Relaxed structures from a DFT study of Hf(NEtMe)4 adsorbed on bare TiN(111), ending in Ti

They can include metastable forms and reference structures, such as a clean host or a free molecule. Learned potentials proposed many of the starting structures, and made any amorphous part.

A slab (C12H32HfN61O19Ti76, net moment 4.3 μB), relaxed in r2SCAN+rVV10 with the first 76 atoms held:
201
Lattice="13.0203 0 0 -6.5102 11.2759 0 0 0 32" pbc="T T F"
O 1.713 0.198 5
O 6.853 0.791 5
O 11.992 1.385 5
O 4.112 1.978 5
O 9.251 2.572 5
O 1.371 3.165 5
O 6.51 3.759 5
O -1.371 4.352 5
O 3.769 4.946 5
O 8.909 5.539 5
O 1.028 6.133 5
O 6.168 6.726 5
O -1.713 7.319 5
O 3.426 7.913 5
O -4.454 8.506 5
O 0.685 9.1 5
O 5.825 9.693 5
O -2.056 10.287 5
O 3.084 10.88 5
Ti 3.426 0.396 5.95
Ti 8.566 0.989 5.95
Ti 0.685 1.583 5.95
Ti 5.825 2.176 5.95
Ti 10.964 2.769 5.95
Ti 3.084 3.363 5.95
Ti 8.223 3.957 5.95
Ti 0.343 4.55 5.95
Ti 5.482 5.143 5.95
Ti -2.398 5.737 5.95
Ti 2.741 6.33 5.95
Ti 7.881 6.924 5.95
Ti 0 7.517 5.95
Ti 5.14 8.111 5.95
Ti -2.741 8.704 5.95
Ti 2.398 9.298 5.95
Ti -5.482 9.891 5.95
Ti -0.343 10.485 5.95
Ti 4.797 11.078 5.95
N 0 0 7.17
N 5.14 0.594 7.17
N 10.279 1.187 7.17
N 2.398 1.78 7.17
N 7.538 2.374 7.17
N -0.343 2.967 7.17
N 4.797 3.561 7.17
N 9.937 4.154 7.17
N 2.056 4.748 7.17
N 7.195 5.341 7.17
N -0.685 5.935 7.17
N 4.454 6.528 7.17
N -3.426 7.122 7.17
N 1.713 7.715 7.17
N 6.853 8.309 7.17
N -1.028 8.902 7.17
N 4.112 9.495 7.17
N -3.769 10.089 7.17
N 1.371 10.682 7.17
Ti 1.713 0.198 8.389
Ti 6.853 0.791 8.389
Ti 11.992 1.385 8.389
Ti 4.112 1.978 8.389
Ti 9.251 2.572 8.389
Ti 1.371 3.165 8.389
Ti 6.51 3.759 8.389
Ti -1.371 4.352 8.389
Ti 3.769 4.946 8.389
Ti 8.909 5.539 8.389
Ti 1.028 6.133 8.389
Ti 6.168 6.726 8.389
Ti -1.713 7.319 8.389
Ti 3.426 7.913 8.389
Ti -4.454 8.506 8.389
Ti 0.685 9.1 8.389
Ti 5.825 9.693 8.389
Ti -2.056 10.287 8.389
Ti 3.084 10.88 8.389
N 3.428 0.389 9.627
N 8.567 0.99 9.624
N 0.684 1.59 9.632
N 5.815 2.168 9.625
N 10.966 2.775 9.624
N 3.082 3.363 9.629
N 8.214 3.953 9.621
N 0.336 4.549 9.629
N 5.477 5.143 9.624
N -2.4 5.74 9.629
N 2.742 6.329 9.625
N 7.882 6.923 9.629
N 0.004 7.519 9.625
N 5.141 8.115 9.624
N -2.737 8.701 9.631
N 2.403 9.308 9.625
N -5.477 9.892 9.626
N -0.338 10.48 9.63
N 4.8 11.082 9.627
Ti 9.913 4.173 10.832
Ti 1.733 7.74 10.848
Ti 0.005 0.001 10.864
Ti 5.135 0.577 10.863
Ti 10.277 1.191 10.863
Ti 2.409 1.772 10.852
Ti 7.51 2.365 10.857
Ti -0.355 2.976 10.878
Ti 4.797 3.548 10.861
Ti 2.051 4.744 10.859
Ti 7.192 5.337 10.861
Ti -0.697 5.95 10.856
Ti 4.453 6.543 10.857
Ti -3.418 7.12 10.877
Ti 6.85 8.315 10.866
Ti -1.023 8.889 10.878
Ti 4.121 9.499 10.862
Ti -3.759 10.084 10.881
Ti 1.378 10.696 10.882
N 9.243 2.585 12.016
N 3.762 4.951 12.014
N 1.033 6.13 12.021
N 1.717 0.188 12.075
N 6.841 0.792 12.086
N 11.997 1.387 12.076
N 4.106 1.988 12.091
N 1.367 3.166 12.072
N 6.49 3.755 12.08
N -1.369 4.354 12.063
N 8.886 5.53 12.086
N 6.156 6.722 12.079
N -1.692 7.331 12.139
N 3.426 7.916 12.087
N -4.455 8.501 12.095
N 0.696 9.095 12.082
N 5.826 9.694 12.089
N -2.033 10.266 12.088
N 3.093 10.886 12.091
Ti 3.415 0.413 13.183
Ti 0.707 1.597 13.208
Ti 5.829 2.175 13.191
Ti 8.227 3.894 13.189
Ti 5.423 5.132 13.198
Ti -2.411 5.705 13.198
Ti 2.734 6.308 13.225
Ti 7.838 6.91 13.184
Ti 0.089 7.443 13.211
Ti 5.133 8.115 13.208
Ti -2.735 8.719 13.228
Ti 2.406 9.296 13.193
Ti -5.486 9.893 13.204
Ti -0.318 10.483 13.191
Ti 4.806 11.106 13.184
Ti 8.606 1.052 13.257
Ti 10.979 2.747 13.293
Ti 3.035 3.419 13.284
Ti 0.381 4.575 13.374
H 2.478 1.734 14.106
H -0.397 2.944 14.105
H 9.966 4.227 14.117
H 3.865 5.063 14.334
C 9.605 1.957 14.775
H -1.5 8.009 14.898
C 1.054 6.098 14.959
H 8.943 1.159 15.229
C 1.559 3.773 15.288
N 0.555 4.794 15.415
N -2.676 6.287 15.416
H 2.078 6.266 15.372
H 0.452 6.918 15.404
H -3.192 8.326 15.427
H 2.547 4.178 15.552
H 8.234 6.682 15.562
C -2.299 7.683 15.63
H 0.569 1.828 15.72
N 10.497 2.546 15.663
Hf -1.546 4.499 15.809
H 8.709 5.035 15.981
C 9.031 6.079 16.048
H 11.588 0.784 16.09
C 1.277 2.553 16.149
H 2.199 2.005 16.335
C 11.05 1.573 16.642
H 9.342 0.266 17
C -1.749 8.06 16.997
H -1.573 9.137 17.027
H 0.859 2.864 17.114
H 9.033 6.376 17.104
H -0.805 7.548 17.194
H 11.784 2.098 17.259
C 9.995 0.951 17.544
N -1.217 4.712 17.826
H -2.447 7.799 17.794
H 0.714 5.452 17.904
H 9.378 1.716 18.017
H 9.781 4.145 18.038
H 10.489 0.373 18.328
C -0.098 5.223 18.599
C -2.378 4.428 18.654
H -0.383 6.175 19.081
H 0.668 3.299 19.263
H 10.809 3.594 19.348
H -2.677 5.304 19.251
C 0.418 4.277 19.681
H 1.319 4.69 20.138
H -0.314 4.128 20.476

A slab (C12H32HfN61O19Ti76, net moment 6.2 μB), relaxed in rev-vdW-DF2 with the first 76 atoms held:
201
Lattice="13.0385 0 0 -6.5193 11.2917 0 0 0 32.0448" pbc="T T F"
O 1.715 0.198 5.007
O 6.863 0.792 5.007
O 12.009 1.387 5.007
O 4.118 1.981 5.007
O 9.264 2.576 5.007
O 1.373 3.169 5.007
O 6.519 3.764 5.007
O -1.373 4.358 5.007
O 3.774 4.953 5.007
O 8.921 5.547 5.007
O 1.029 6.142 5.007
O 6.177 6.735 5.007
O -1.715 7.329 5.007
O 3.431 7.924 5.007
O -4.46 8.518 5.007
O 0.686 9.113 5.007
O 5.833 9.707 5.007
O -2.059 10.301 5.007
O 3.088 10.895 5.007
Ti 3.431 0.397 5.958
Ti 8.578 0.99 5.958
Ti 0.686 1.585 5.958
Ti 5.833 2.179 5.958
Ti 10.979 2.773 5.958
Ti 3.088 3.368 5.958
Ti 8.234 3.962 5.958
Ti 0.344 4.556 5.958
Ti 5.49 5.15 5.958
Ti -2.401 5.745 5.958
Ti 2.745 6.339 5.958
Ti 7.892 6.934 5.958
Ti 0 7.527 5.958
Ti 5.147 8.122 5.958
Ti -2.745 8.716 5.958
Ti 2.401 9.311 5.958
Ti -5.49 9.905 5.958
Ti -0.344 10.5 5.958
Ti 4.804 11.094 5.958
N 0 0 7.18
N 5.147 0.595 7.18
N 10.293 1.189 7.18
N 2.401 1.782 7.18
N 7.549 2.377 7.18
N -0.344 2.971 7.18
N 4.804 3.566 7.18
N 9.951 4.16 7.18
N 2.059 4.755 7.18
N 7.205 5.348 7.18
N -0.686 5.943 7.18
N 4.46 6.537 7.18
N -3.431 7.132 7.18
N 1.715 7.726 7.18
N 6.863 8.321 7.18
N -1.029 8.915 7.18
N 4.118 9.508 7.18
N -3.774 10.103 7.18
N 1.373 10.697 7.18
Ti 1.715 0.198 8.401
Ti 6.863 0.792 8.401
Ti 12.009 1.387 8.401
Ti 4.118 1.981 8.401
Ti 9.264 2.576 8.401
Ti 1.373 3.169 8.401
Ti 6.519 3.764 8.401
Ti -1.373 4.358 8.401
Ti 3.774 4.953 8.401
Ti 8.921 5.547 8.401
Ti 1.029 6.142 8.401
Ti 6.177 6.735 8.401
Ti -1.715 7.329 8.401
Ti 3.431 7.924 8.401
Ti -4.46 8.518 8.401
Ti 0.686 9.113 8.401
Ti 5.833 9.707 8.401
Ti -2.059 10.301 8.401
Ti 3.088 10.895 8.401
N 3.431 0.395 9.634
N 8.58 0.993 9.637
N 0.682 1.586 9.641
N 5.836 2.179 9.634
N 10.979 2.776 9.641
N 3.089 3.369 9.633
N 8.238 3.962 9.644
N 0.34 4.556 9.636
N 5.491 5.154 9.635
N -2.404 5.743 9.641
N 2.743 6.34 9.634
N 7.891 6.935 9.638
N -0.001 7.526 9.637
N 5.146 8.127 9.637
N -2.746 8.714 9.639
N 2.403 9.315 9.642
N -5.489 9.906 9.636
N -0.343 10.497 9.636
N 4.801 11.097 9.638
Ti 5.155 0.594 10.876
Ti 10.291 1.195 10.889
Ti 2.401 1.781 10.866
Ti 7.543 2.37 10.878
Ti -0.349 2.987 10.886
Ti 4.809 3.569 10.87
Ti 9.961 4.164 10.89
Ti 2.055 4.752 10.875
Ti 7.209 5.35 10.876
Ti -0.69 5.934 10.887
Ti 4.458 6.545 10.874
Ti -3.434 7.127 10.884
Ti 1.713 7.731 10.87
Ti 6.855 8.329 10.883
Ti -1.027 8.914 10.878
Ti 4.128 9.514 10.879
Ti -3.777 10.104 10.879
Ti 1.365 10.708 10.873
Ti 6.516 11.283 10.873
N 1.714 0.199 12.099
N 6.859 0.789 12.144
N 12.012 1.39 12.088
N 4.12 1.981 12.089
N 9.27 2.579 12.1
N 1.374 3.168 12.096
N 6.519 3.763 12.103
N 3.774 4.954 12.095
N 8.916 5.542 12.116
N 1.03 6.138 12.099
N 6.172 6.741 12.101
N -1.718 7.326 12.108
N 3.427 7.933 12.104
N -4.462 8.52 12.108
N 0.688 9.114 12.104
N -2.061 10.298 12.103
N 3.083 10.903 12.094
N -1.366 4.361 12.166
N 5.83 9.71 12.159
Ti 3.438 0.405 13.206
Ti 0.704 1.587 13.17
Ti 5.807 2.187 13.204
Ti 3.103 3.363 13.199
Ti 8.217 3.958 13.19
Ti 0.379 4.563 13.243
Ti 5.481 5.157 13.207
Ti -2.417 5.768 13.232
Ti 2.745 6.335 13.201
Ti 7.879 6.941 13.213
Ti 0.002 7.514 13.203
Ti 5.14 8.095 13.222
Ti -2.744 8.713 13.222
Ti 2.391 9.301 13.178
Ti -5.462 9.904 13.213
Ti -0.366 10.475 13.206
Ti 4.779 11.135 13.248
Ti 8.599 1.007 13.257
Ti 10.989 2.745 13.277
H 0.977 3.674 15.058
H 9.437 4.602 15.205
H 5.297 8.6 15.332
H 3.59 9.21 15.334
H 7.053 9.87 15.312
H 1.72 9.975 15.335
H 0.001 10.603 15.338
H 0.463 0.409 15.427
H 6.123 1.746 15.394
H -1.983 5.396 15.368
N 5.079 10.716 15.422
N 8.07 0.824 15.474
N 11.073 3.24 15.479
H 7.562 3.789 15.483
H -0.011 5.165 15.557
Hf 10.245 1.195 15.738
C 10.42 4.522 15.71
C 1.053 10.766 15.728
C 4.591 9.372 15.782
C 6.504 10.762 15.756
C 0.358 4.166 15.871
C 7.046 1.73 16.047
H -0.328 2.191 16.304
C -0.747 3.218 16.317
C 7.486 3.137 16.378
H 1.103 4.347 16.661
H 10.234 4.742 16.784
H 0.928 10.545 16.812
H 6.726 10.647 16.836
H 8.439 3.148 16.931
H 6.645 1.27 16.973
H 6.721 3.624 17.004
C 4.502 9.01 17.266
H -1.029 3.441 17.365
H 4.108 7.987 17.358
H 5.485 9.038 17.758
H 3.826 9.705 17.784
H 12.299 0.858 17.947
N 10.185 1.055 17.856
H 8.124 0.894 18.18
C 11.428 0.938 18.611
C 9.049 0.974 18.767
H 8.868 3.107 19.198
H 11.425 0.029 19.251
H 11.615 1.801 19.278
H 9.116 0.036 19.364
C 8.907 2.151 19.742
H 7.981 2.05 20.328
H 9.743 2.199 20.454

A slab (C12H32HfN61O19Ti76, net moment 8.5 μB), relaxed in vdW-DF2 with the first 76 atoms held:
201
Lattice="13.3432 0 0 -6.6716 11.5556 0 0 0 32.7936" pbc="T T F"
O 1.756 0.203 5.124
O 7.023 0.811 5.124
O 12.289 1.419 5.124
O 4.214 2.027 5.124
O 9.48 2.636 5.124
O 1.405 3.243 5.124
O 6.671 3.852 5.124
O -1.405 4.46 5.124
O 3.862 5.069 5.124
O 9.13 5.676 5.124
O 1.054 6.285 5.124
O 6.321 6.893 5.124
O -1.756 7.5 5.124
O 3.511 8.109 5.124
O -4.564 8.717 5.124
O 0.702 9.326 5.124
O 5.97 9.933 5.124
O -2.107 10.542 5.124
O 3.16 11.15 5.124
Ti 3.511 0.406 6.098
Ti 8.778 1.014 6.098
Ti 0.702 1.622 6.098
Ti 5.97 2.23 6.098
Ti 11.236 2.838 6.098
Ti 3.16 3.446 6.098
Ti 8.427 4.055 6.098
Ti 0.351 4.663 6.098
Ti 5.618 5.271 6.098
Ti -2.457 5.879 6.098
Ti 2.809 6.487 6.098
Ti 8.076 7.096 6.098
Ti 0 7.703 6.098
Ti 5.267 8.312 6.098
Ti -2.809 8.92 6.098
Ti 2.458 9.529 6.098
Ti -5.618 10.136 6.098
Ti -0.352 10.745 6.098
Ti 4.916 11.353 6.098
N 0 0 7.348
N 5.268 0.609 7.348
N 10.534 1.216 7.348
N 2.458 1.824 7.348
N 7.725 2.433 7.348
N -0.352 3.041 7.348
N 4.916 3.649 7.348
N 10.183 4.257 7.348
N 2.107 4.866 7.348
N 7.373 5.473 7.348
N -0.702 6.082 7.348
N 4.564 6.69 7.348
N -3.511 7.299 7.348
N 1.756 7.906 7.348
N 7.023 8.515 7.348
N -1.054 9.123 7.348
N 4.214 9.73 7.348
N -3.862 10.339 7.348
N 1.405 10.947 7.348
Ti 1.756 0.203 8.597
Ti 7.023 0.811 8.597
Ti 12.289 1.419 8.597
Ti 4.214 2.027 8.597
Ti 9.48 2.636 8.597
Ti 1.405 3.243 8.597
Ti 6.671 3.852 8.597
Ti -1.405 4.46 8.597
Ti 3.862 5.069 8.597
Ti 9.13 5.676 8.597
Ti 1.054 6.285 8.597
Ti 6.321 6.893 8.597
Ti -1.756 7.5 8.597
Ti 3.511 8.109 8.597
Ti -4.564 8.717 8.597
Ti 0.702 9.326 8.597
Ti 5.97 9.933 8.597
Ti -2.107 10.542 8.597
Ti 3.16 11.15 8.597
N 3.511 0.406 9.855
N 8.784 1.017 9.869
N 0.694 1.622 9.865
N 5.976 2.23 9.858
N 11.234 2.834 9.871
N 3.16 3.445 9.853
N 8.431 4.051 9.867
N 0.346 4.657 9.858
N 5.62 5.272 9.854
N -2.461 5.874 9.86
N 2.808 6.488 9.851
N 8.074 7.095 9.857
N 0 7.704 9.853
N 5.265 8.319 9.859
N -2.81 8.921 9.855
N 2.46 9.536 9.864
N -5.622 10.14 9.86
N -0.347 10.747 9.858
N 4.912 11.36 9.87
Ti 5.274 0.611 11.125
Ti 2.454 1.826 11.115
Ti 7.718 2.421 11.14
Ti -0.368 3.05 11.147
Ti 4.921 3.652 11.12
Ti 10.2 4.255 11.149
Ti 2.104 4.861 11.116
Ti 7.376 5.469 11.122
Ti -0.704 6.081 11.121
Ti 4.561 6.696 11.118
Ti -3.514 7.299 11.121
Ti 1.758 7.909 11.114
Ti 7.016 8.524 11.13
Ti -1.053 9.122 11.12
Ti 4.23 9.74 11.135
Ti -3.863 10.343 11.125
Ti 1.401 10.97 11.136
Ti 6.66 11.542 11.14
Ti 10.534 1.225 11.184
N 1.752 0.204 12.376
N 7.021 0.81 12.437
N 12.282 1.424 12.412
N 4.21 2.027 12.37
N 9.486 2.635 12.406
N 1.401 3.245 12.377
N 6.675 3.85 12.388
N -1.404 4.46 12.434
N 3.862 5.067 12.37
N 9.129 5.673 12.379
N 1.054 6.286 12.366
N 6.321 6.891 12.373
N -1.758 7.503 12.371
N 3.511 8.114 12.381
N -4.565 8.718 12.379
N 0.702 9.329 12.371
N 5.966 9.934 12.449
N -2.111 10.54 12.374
N 3.158 11.162 12.4
Ti 3.509 0.406 13.515
Ti 0.727 1.622 13.485
Ti 5.932 2.239 13.505
Ti 3.166 3.445 13.508
Ti 8.433 4.062 13.502
Ti 0.376 4.689 13.507
Ti 5.606 5.272 13.509
Ti -2.464 5.914 13.507
Ti 2.807 6.478 13.502
Ti 8.079 7.093 13.517
Ti -0.001 7.698 13.507
Ti 5.274 8.259 13.509
Ti -2.807 8.916 13.525
Ti 2.435 9.508 13.473
Ti -5.582 10.122 13.514
Ti -0.389 10.717 13.502
Ti 8.795 1.034 13.629
Ti 4.887 11.375 13.612
Ti 11.245 2.825 13.686
H 6.313 1.843 15.736
H 3.531 9.431 15.719
H 0.404 4.901 15.841
H 5.17 8.756 15.802
H 7.872 3.868 15.949
H 7.061 10.098 15.898
N 5.062 10.885 15.923
N 8.245 0.935 16.012
H 0.198 2.284 15.98
N -1.769 3.077 16.014
H 0.145 10.864 15.96
H 1.826 10.358 16.116
H 0.288 0.281 16.24
Hf 10.451 1.154 16.243
C 4.494 9.535 16.231
H 9.852 4.283 16.353
H -1.996 5.191 16.381
C 6.473 10.882 16.417
C 1.118 11.125 16.42
C 7.149 1.859 16.473
C -0.384 2.97 16.607
C 10.886 4.236 16.669
C 0.413 4.277 16.75
C 7.503 3.303 16.812
H 1.457 4.044 16.966
H 6.599 3.82 17.143
H 6.681 1.423 17.366
H 0.025 4.913 17.548
H 6.551 10.645 17.483
H 0.969 11.05 17.507
H -0.437 2.525 17.609
H 8.246 3.361 17.608
C 4.276 9.157 17.713
H 10.922 4.157 17.766
H 3.815 8.167 17.755
H 3.614 9.876 18.2
H 5.213 9.113 18.269
N 10.374 1.104 18.399
H 12.459 0.691 18.57
H 8.298 1.21 18.709
C 11.593 0.873 19.203
C 9.208 1.202 19.304
H 9.27 3.364 19.651
H 11.845 1.726 19.848
H 9.158 0.298 19.938
H 4.804 11.549 19.857
C 9.191 2.441 20.232
H 8.254 2.471 20.795
H 10.009 2.425 20.954

A slab (C12H32HfN61O19Ti76), relaxed in rev-vdW-DF2 with the first 76 atoms held:
201
Lattice="13.0385 0 0 -6.5193 11.2917 0 0 0 32.0448" pbc="T T F"
O 1.715 0.198 5.007
O 6.863 0.792 5.007
O 12.009 1.387 5.007
O 4.118 1.981 5.007
O 9.264 2.576 5.007
O 1.373 3.169 5.007
O 6.519 3.764 5.007
O -1.373 4.358 5.007
O 3.774 4.953 5.007
O 8.921 5.547 5.007
O 1.029 6.142 5.007
O 6.177 6.735 5.007
O -1.715 7.329 5.007
O 3.431 7.924 5.007
O -4.46 8.518 5.007
O 0.686 9.113 5.007
O 5.833 9.707 5.007
O -2.059 10.301 5.007
O 3.088 10.895 5.007
Ti 3.431 0.397 5.958
Ti 8.578 0.99 5.958
Ti 0.686 1.585 5.958
Ti 5.833 2.179 5.958
Ti 10.979 2.773 5.958
Ti 3.088 3.368 5.958
Ti 8.234 3.962 5.958
Ti 0.344 4.556 5.958
Ti 5.49 5.15 5.958
Ti -2.401 5.745 5.958
Ti 2.745 6.339 5.958
Ti 7.892 6.934 5.958
Ti 0 7.527 5.958
Ti 5.147 8.122 5.958
Ti -2.745 8.716 5.958
Ti 2.401 9.311 5.958
Ti -5.49 9.905 5.958
Ti -0.344 10.5 5.958
Ti 4.804 11.094 5.958
N 0 0 7.18
N 5.147 0.595 7.18
N 10.293 1.189 7.18
N 2.401 1.782 7.18
N 7.549 2.377 7.18
N -0.344 2.971 7.18
N 4.804 3.566 7.18
N 9.951 4.16 7.18
N 2.059 4.755 7.18
N 7.205 5.348 7.18
N -0.686 5.943 7.18
N 4.46 6.537 7.18
N -3.431 7.132 7.18
N 1.715 7.726 7.18
N 6.863 8.321 7.18
N -1.029 8.915 7.18
N 4.118 9.508 7.18
N -3.774 10.103 7.18
N 1.373 10.697 7.18
Ti 1.715 0.198 8.401
Ti 6.863 0.792 8.401
Ti 12.009 1.387 8.401
Ti 4.118 1.981 8.401
Ti 9.264 2.576 8.401
Ti 1.373 3.169 8.401
Ti 6.519 3.764 8.401
Ti -1.373 4.358 8.401
Ti 3.774 4.953 8.401
Ti 8.921 5.547 8.401
Ti 1.029 6.142 8.401
Ti 6.177 6.735 8.401
Ti -1.715 7.329 8.401
Ti 3.431 7.924 8.401
Ti -4.46 8.518 8.401
Ti 0.686 9.113 8.401
Ti 5.833 9.707 8.401
Ti -2.059 10.301 8.401
Ti 3.088 10.895 8.401
N 3.431 0.39 9.64
N 8.578 0.991 9.637
N 0.685 1.592 9.646
N 5.822 2.172 9.636
N 10.982 2.779 9.639
N 3.086 3.367 9.643
N 8.226 3.96 9.635
N 0.337 4.555 9.642
N 5.484 5.15 9.637
N -2.403 5.749 9.64
N 2.746 6.338 9.638
N 7.893 6.931 9.642
N 0.005 7.53 9.637
N 5.149 8.127 9.635
N -2.741 8.715 9.643
N 2.406 9.321 9.637
N -5.486 9.905 9.639
N -0.338 10.497 9.642
N 4.806 11.097 9.64
Ti 9.931 4.178 10.846
Ti 0.005 0.001 10.878
Ti 5.141 0.581 10.879
Ti 10.294 1.19 10.875
Ti 2.411 1.774 10.869
Ti 7.52 2.371 10.869
Ti -0.355 2.98 10.894
Ti 4.803 3.553 10.874
Ti 2.055 4.749 10.873
Ti 7.199 5.342 10.878
Ti -0.698 5.957 10.868
Ti 4.46 6.553 10.871
Ti -3.426 7.134 10.885
Ti 1.734 7.751 10.864
Ti 6.861 8.322 10.88
Ti -1.019 8.905 10.886
Ti 4.128 9.51 10.877
Ti -3.766 10.097 10.893
Ti 1.379 10.711 10.893
N 9.258 2.586 12.03
N 3.765 4.957 12.037
N 1.035 6.134 12.042
N 1.719 0.188 12.102
N 6.851 0.796 12.111
N 12.01 1.385 12.104
N 4.11 1.994 12.118
N 1.367 3.174 12.096
N 6.5 3.755 12.114
N -1.368 4.363 12.083
N 8.893 5.539 12.11
N 6.162 6.73 12.111
N 3.429 7.926 12.117
N -4.461 8.51 12.125
N 0.698 9.11 12.112
N 5.834 9.708 12.116
N -2.036 10.282 12.11
N 3.097 10.901 12.114
N -1.693 7.349 12.152
Ti 3.42 0.415 13.197
Ti 0.705 1.61 13.22
Ti 5.833 2.173 13.2
Ti 8.253 3.89 13.209
Ti 5.426 5.136 13.205
Ti -2.415 5.721 13.191
Ti 2.735 6.311 13.237
Ti 7.852 6.918 13.196
Ti 0.084 7.453 13.217
Ti 5.137 8.128 13.212
Ti -2.738 8.735 13.227
Ti 2.412 9.313 13.202
Ti -5.496 9.906 13.209
Ti -0.321 10.503 13.199
Ti 4.807 11.117 13.198
Ti 8.618 1.058 13.264
Ti 10.991 2.76 13.299
Ti 3.034 3.417 13.296
Ti 0.375 4.58 13.386
H 2.478 1.735 14.146
H -0.405 2.943 14.142
H 9.99 4.256 14.141
H 3.872 5.066 14.363
C 9.547 2.038 14.793
H -1.482 8.045 14.933
C 1.038 6.119 14.975
H 8.941 1.174 15.232
C 1.535 3.796 15.332
N 0.529 4.82 15.44
H 2.07 6.29 15.391
N -2.751 6.361 15.397
H 8.199 6.929 15.415
H 0.437 6.959 15.409
H -3.206 8.428 15.365
H 2.53 4.208 15.587
C -2.335 7.752 15.625
N 10.451 2.607 15.688
H 0.558 1.833 15.753
Hf -1.595 4.562 15.81
H 8.527 5.199 15.804
C 8.917 6.222 15.923
H 11.467 0.791 16.108
C 1.26 2.57 16.192
H 2.195 2.028 16.383
C 10.985 1.62 16.669
H 8.843 6.502 16.991
C -1.867 8.137 17.024
H -1.658 9.217 17.048
H 9.185 0.444 17.096
H 0.831 2.874 17.164
H 11.77 2.118 17.259
H -0.95 7.595 17.298
C 9.924 1.069 17.617
N -1.282 4.797 17.839
H -2.635 7.917 17.78
H 0.702 5.414 17.941
H 9.681 4.388 18.008
H 9.392 1.881 18.133
H 10.41 0.437 18.376
C -2.49 4.644 18.643
C -0.14 5.238 18.629
H -0.371 6.215 19.108
H -2.741 5.578 19.188
H 0.518 3.267 19.307
H 10.63 3.834 19.392
C 0.302 4.262 19.725
H 1.217 4.633 20.21
H -0.461 4.145 20.507
